DFT results

| Compound | Space group | Case | Method | Remark | Result |
|---|---|---|---|---|---|
| carbon | #227 | B_{C}-H_{i} associate | HSE06 | - | magnetic moment (q = 0) 0 μ_B; magnetic moment (q = -1) 1 μ_B; magnetic moment (q = -2) 0 μ_B |
| hafnium zirconate | #7 | Al_{Zr}-Y_{Zr} associate, compositionally ordered alloy | PBE0 | the host may rearrange around Al_Zr–Y_Zr(+1); the host may rearrange around Al_Zr(+1) | Eb for (Al_{Zr}–Y_{Zr})[+] from Al_{Zr}[+] + Y_{Zr}[0] (> 0 is attractive) 1.27 eV |
| (001) Ge1 La1 S3 surface | #14 | S termination above GeS | r²SCAN | - | out-of-plane displacement of outer sulfur atoms (positive away from the slab centre) -0.07 Å |
| (021) Ag1 Ba3 surface | #63 | Ba termination above Ag | r²SCAN | - | half the trace of the surface stress tensor (tensile positive) 0.2 N/m |